Formula; Symmetry; Method; ωp [eV]; Root-mean-square Fermi velocity [×10⁵ m/s]; ρ0λ product [×10⁻¹⁶ Ω m²]; Smallest principal plasma frequency [eV]; max. plasma freq. [eV]; ρλ along the most favorable axis [×10⁻¹⁶ Ω m²]
monoclinic Zn₂Ca₃Si₄; C2/m; r2SCAN; 2.74; 5.02; 38.3; 1.27; 3.79; 22.6